{"formula": "Ge₂SiC", "sg": "#115", "case": "ε_[110] = +1.5%, uniaxial", "xc": "r2SCAN meta-GGA", "lattice constant a [Å]": 3.590, "lattice constant c [Å]": 5.129, "density [g/cm³]": 4.656, "mean distance to the nearest neighbour [Å]": 2.155, "shortest distance from C to its first shell of neighbours [Å]": 2.099, "longest distance from C to its first shell of neighbours [Å]": 2.099}